Simulation summary

| Formula | System | Functional | Remark | Result |
|---|---|---|---|---|
| OH-terminated amorphous Al2O3 (7.2 OH nm⁻²) | reaction C4H10O3P* + H2 → BuPO3H2 + H* at a full inhibitor layer of butylphosphonic acid (bound by BuPO3H2 + OH* → PC4H10O3* + H2O; 5.4 per nm²), cell footprint 1.11 nm², gas pressure set to 10 Pa | transition-state theory on rev-vdW-DF2//r2SCAN+rVV10 | r2SCAN+rVV10 missed its lab check on layers' densities and losses; a higher saddle may lie on the way; one patch of a glass that a learned potential made; the reference surface relaxed to a lower form; the slab has a lower form | Arrhenius activation energy of the reaction from the adsorbed state (250 °C) 1.81 eV; log10 of the rate constant of the reaction from the adsorbed state in s⁻¹ (250 °C) -7.0; log10 of the reverse rate constant in s⁻¹ (250 °C) 11.1; log10 of the reaction probability per collision (250 °C) -19.8 |
| amorphous SiO2 with 4.1 OH per nm² | reaction O-H* + HfCl4 → O-HfCl3* + HCl at a full inhibitor layer of 1,3-diisopropylimidazol-2-ylidene (bound by IiPr + H* → C9H17N2*; 0.7 per nm²), 1.45 nm² cell, gas at 10 Pa | transition-state theory on HSE06-D3(BJ)//r2SCAN+rVV10 | not checked against measurements; one patch of a glass that a learned potential made; the slab has a lower form; with estimated vibrations | Arrhenius activation energy of the reaction from the adsorbed state (250 °C) 1.22 eV; log10 of the rate constant of the reaction from the adsorbed state in s⁻¹ (250 °C) 1.4; log10 of the reverse rate constant in s⁻¹ (250 °C) 3.3; Arrhenius activation energy of desorption of the gaseous product (250 °C) 0.32 eV; log10 of the rate constant of desorption of the gaseous product in s⁻¹ (250 °C) 12.5; log10 of the reaction probability per collision (250 °C) 0.0 |
| clean Ru(0001) surface | reaction Hf(NMe2)4 → C8H23HfN4* + H* (by C-H scission; Hf(NMe2)4 = tetrakis(dimethylamido)hafnium) at a full inhibitor layer of methoxytrimethylsilane (bound by SiMe3(OMe) → SiC4H11O* + ½ H2; 2.5 per nm²), cell footprint 1.57 nm², gas pressure set to 10 Pa | transition-state theory on r2SCAN+rVV10 | not checked against measurements; with estimated vibrations | Arrhenius activation energy of the reaction from the adsorbed state (250 °C) 0.70 eV; log10 of the prefactor of the reaction from the adsorbed state in s⁻¹ (250 °C) 8.6; log10 of the rate constant of the reaction from the adsorbed state in s⁻¹ (250 °C) 1.8; log10 of the reverse rate constant in s⁻¹ (250 °C) 7.0; log10 of the reaction probability per collision (250 °C) -11.3 |
| amorphous Si3N4 surface with 4.3 NH2 nm⁻² and 4.3 NH nm⁻² | reaction [C2H3O2]* + Mo(cht)(CO)3 → [C2H3O2]Mo(cht)(CO)2* + CO (Mo(cht)(CO)3 = tricarbonyl(cycloheptatriene)molybdenum) at a full inhibitor layer of acetic acid (bound by AcOH + NH2* → C2H3O2* + NH3; 4.3 per nm²), less one molecule per cell,, cell footprint 1.16 nm², gas pressure set to 10 Pa | transition-state theory on r2SCAN+rVV10 | not checked against measurements; an unconfirmed saddle; its edge-sharing tetrahedra may be unusually reactive; one patch of a glass that a learned potential made; the slab has a lower form; with estimated vibrations | Arrhenius activation energy of the reaction from the adsorbed state (250 °C) 1.56 eV; log10 of the prefactor of the reaction from the adsorbed state in s⁻¹ (250 °C) 12.7; log10 of the rate constant of the reaction from the adsorbed state in s⁻¹ (250 °C) -2.3; log10 of the reverse rate constant in s⁻¹ (250 °C) 6.1; log10 of the reaction probability per collision (250 °C) -13.2 |
| OH-terminated amorphous HfO2 (6.7 OH nm⁻²) | reaction O-H* + Ru(tmm)(CO)3 → O-Ru(CO)3(tmm·H)* (Ru(tmm)(CO)3 = tricarbonyl(trimethylenemethane)ruthenium) at a full inhibitor layer of butylphosphonic acid (bound by BuPO3H2 + OH* → PC4H10O3* + H2O; 3.3 per nm²), less one molecule per cell,, cell footprint 1.19 nm², gas pressure set to 10 Pa | transition-state theory on rev-vdW-DF2//r2SCAN+rVV10 | not checked against measurements; from a constrained structure, not a true saddle; one patch of a glass that a learned potential made; the true top may be higher; with estimated vibrations | Arrhenius activation energy of the reaction from the adsorbed state (250 °C) 1.25 eV; log10 of the rate constant of the reaction from the adsorbed state in s⁻¹ (250 °C) -0.1; log10 of the forward rate per site in s⁻¹, ignoring the reverse reaction (250 °C) -6.2 |
| clean W(110) surface | reaction [C4H10O3P]H* + Hf(OtBu)4 → [C4H10O3P]Hf(OtBu)3* + tBuOH (Hf(OtBu)4 = tetrakis(tert-butoxo)hafnium) at a full inhibitor layer of butylphosphonic acid (bound by BuPO3H2 → PC4H10O3* + ½ H2; 5.4 per nm²), cell footprint 1.48 nm², gas pressure set to 10 Pa | transition-state theory on rev-vdW-DF2//r2SCAN+rVV10 | not checked against measurements; a lower path may exist; from a constrained structure, not a true saddle; with estimated vibrations | Arrhenius activation energy of the reaction from the adsorbed state (250 °C) 6.33 eV; log10 of the rate constant of the reaction from the adsorbed state in s⁻¹ (250 °C) -51.2; log10 of the reaction probability per collision (250 °C) -66.1 |
| clean Cu(111) surface | reaction OctSH → C8H17S* + H* (by S-H scission; OctSH = 1-octanethiol), cell footprint 1.48 nm², gas pressure set to 10 Pa | transition-state theory on optB88-vdW//r2SCAN+rVV10 | r2SCAN+rVV10 missed its lab check on sticking probabilities | Arrhenius activation energy of the reaction from the adsorbed state (250 °C) 0.52 eV; log10 of the rate constant of the reaction from the adsorbed state in s⁻¹ (250 °C) 8.4; log10 of the reverse rate constant in s⁻¹ (250 °C) 4.4; log10 of the reaction probability per collision (250 °C) 0.0 |